Crystal  Space group  System  Method  Hole effective mass (harmonic mean over directions) [m_e]
Cs4Mg2Cd2Sb3As  Fmm2  1 GPa  r2SCAN  0.435